DFT results

According to DFT (r2SCAN), Co substituting for Ti at the (101) twin boundary in C54 TiSi2 (1.24 solute atoms per nm², with a the shortest axis and c the longest) (remark: not checked against measurements) has a segregation energy from the same sort of site in bulk TiSi2 (negative if bound) (most stable site) of -0.14 eV.